Simulation summary

With r2SCAN+rVV10//rev-vdW-DF2, we obtain for the reaction Ru(dmpd)* + O* → Ru* + CH3C(CH2)CHC(CH3)CH2O* on Ru(10-11) (dmpd: 2,4-dimethylpentadienyl) (remark: the same calculation in rev-vdW-DF2 missed its lab check; the saddle is only one stage's, and another may be higher; a much lower path may exist; DFT didn't follow the whole path) an activation energy relative to the separately adsorbed reactants of 3.43 eV.
Calculations on the surface reaction N<sub>2</sub>H<sub>4</sub>(ads) + Cl(ads) → NH<sub>2</sub>NH(ads) + HCl(ads) on Mo(110) with rev-vdW-DF2 (remark: this method missed its lab check; only an estimate, as no saddle converged) yield an activation energy relative to the separately adsorbed reactants of 2.08 eV.